Calculated properties

| Compound | Symmetry | Case | Method | Remark | Surface formation energy [J/m²] |
|---|---|---|---|---|---|
| V2GdO4(31-1) | No. 70 | - | r2SCAN+U+rVV10 | - | 1.70 |
| Al5Mn(0001) | No. 189 | - | r2SCAN meta-GGA | - | 1.04 |
| Pt2LuSi(301) | No. 62 | - | DFT (PBEsol) | - | 1.77 |
| Ta3Si2(201) | No. 127 | - | r2SCAN meta-GGA | - | 2.16 |
| Pd2La2Ge(101) | No. 15 | - | r2SCAN meta-GGA | - | 0.96 |
| V2Ru | I4/mmm | (102) surface | r2SCAN meta-GGA | - | 3.15 |
| Sb4P3O16Se | Cm | (111) surface | r2SCAN+rVV10 | perhaps lowered by a distortion | 0.43 |
| Ga2Mn(100) | No. 123 | - | r2SCAN meta-GGA | - | 1.17 |
| Al3ScC3(10-11) | No. 194 | - | r2SCAN meta-GGA | may be polar | 2.31 |
| Li2Cr2O7 | C2/c | (001) surface, no spin | r2SCAN meta-GGA | - | 0.30 |
| SnAgTe2(01-12) | No. 166 | - | r2SCAN+rVV10 | perhaps lowered by a distortion | 0.59 |
| PbBa3Te4(102) | No. 47 | - | r2SCAN+rVV10 | - | 0.36 |
| aluminium tantalate (AlTaO4) | No. 12 | (010) face | r2SCAN+rVV10 | - | 1.32 |
| HT-TiPtGe | Pnma | (101) surface | r2SCAN meta-GGA | - | 1.81 |
| SrBa2TeO6(11-20) | No. 148 | - | r2SCAN meta-GGA | - | 1.13 |
| Co4Mn3Ge(110) | No. 229 | - | r2SCAN meta-GGA | - | 2.23 |
| Nd5Ge3O(11-22) | No. 193 | - | r2SCAN meta-GGA | - | 0.97 |
| W2Mn3Si | P63/mmc | (10-10) surface | r2SCAN meta-GGA | - | 2.51 |
| Cu4MgCa(211) | No. 216 | - | r2SCAN meta-GGA | - | 1.20 |
| YCaIO6(0001) | No. 163 | - | r2SCAN meta-GGA | may be polar | 1.41 |
| Ni3Zr2(120) | No. 43 | treated as non-magnetic | r2SCAN meta-GGA | - | 2.17 |
| Sn3Hf5B(21-30) | No. 193 | - | r2SCAN meta-GGA | - | 1.57 |
| GaCuMn(11-24) | No. 194 | - | r2SCAN meta-GGA | - | 1.39 |
| β1-NiZn | P4/mmm | (201) surface, no spin | r2SCAN meta-GGA | - | 1.92 |